a (100)-oriented Sc6V26C27 surface [Pm-3m, #221] was studied in r2SCAN, where its surface energy σ equals 1.27 J m-2.